Simulation summary

We ran r2SCAN+rVV10 on Al2GeSe (I-42d, No. 122) and found that its bulk modulus B0 is 65 GPa.
When Gd2W2O9 (gadolinium tungsten oxide) (P2_1/c, No. 14) is calculated with r2SCAN+U, the bulk modulus B0 is 133 GPa.
When ordered Sn0.875Si0.125O2 (Immm, No. 71) is calculated with r2SCAN meta-GGA, the bulk modulus B0 is 213 GPa.
When Cr2VTe4 (chromium vanadium telluride) (C2/m, No. 12) is calculated with r2SCAN meta-GGA, the bulk modulus B0 is 52 GPa.
When NaCaTiTaO6 (Pc, No. 7) is calculated with r2SCAN meta-GGA, the bulk modulus B0 is 161 GPa.
We ran r2SCAN meta-GGA on Mg3WO6 (magnesium tungsten oxide) (R-3, No. 148) and found that its bulk modulus B0 is 146 GPa.
We ran r2SCAN meta-GGA on Ag4SiO4 (P4_2/n, No. 86) and found that its bulk modulus B0 is 72 GPa.
When CdSbSe2Cl (Pnma, No. 62) is calculated with r2SCAN+rVV10, the bulk modulus B0 is 39 GPa.